DFT results

| formula | space group | functional | energy of formation [eV/atom] | observed |
|---|---|---|---|---|
| Au<sub>2</sub>KCsSe<sub>2</sub> | Amm2 | r²SCAN+rVV10 | -0.81 | - |
| Sn<sub>3</sub>TiSr | P6<sub>3</sub>/mmc | r2SCAN | -0.45 | - |
| GaPtV<sub>4</sub> | Cmc2<sub>1</sub> | r2SCAN | -0.35 | - |
| C<sub>14</sub>H<sub>12</sub>CoF<sub>2</sub>O<sub>6</sub> | P2<sub>1</sub>/c | r²SCAN+rVV10 | -0.54 | - |
| Al<sub>6</sub>Au<sub>3</sub>Co | P3m1 | r2SCAN | -0.41 | - |
| RuCaBO<sub>5</sub> | C2/c | r2SCAN | -2.15 | - |
| FrCeZnSe3 | Cmcm | r²SCAN+rVV10 | -1.62 | - |
| Zn<sub>2</sub>Ni<sub>7</sub>Y<sub>3</sub> | R-3m | r2SCAN | -0.40 | - |
| Sn<sub>2</sub>MnCuTe<sub>5</sub> | Cmc2<sub>1</sub> | r²SCAN+rVV10 | -0.20 | - |
| IrCsHBr<sub>6</sub> | P1 | r²SCAN+rVV10 | -0.64 | - |
| Ni<sub>3</sub>Ge | Pmmn | r2SCAN | -0.21 | Ni3Ge (Pm-3m): formation enthalpy = -117 kJ/mol |
| C<sub>32</sub>H<sub>26</sub>Mn<sub>2</sub>N<sub>4</sub>O<sub>10</sub> | P-1 | r²SCAN+rVV10 | -0.37 | - |
| YSi (yttrium monosilicide) | P2<sub>1</sub>/m | r2SCAN | -0.90 | YSi (Cmcm): formation enthalpy = -135 kJ/mol (298 K) |
| Ti<sub>2</sub>Ge | P4/nmm | r2SCAN | -0.65 | - |
| Rb2CdNp3S8 | Cm | r²SCAN+rVV10 | -1.58 | - |
| Ni<sub>4</sub>ZnCu<sub>3</sub>O<sub>12</sub> | Im-3 | r²SCAN+U | -0.77 | - |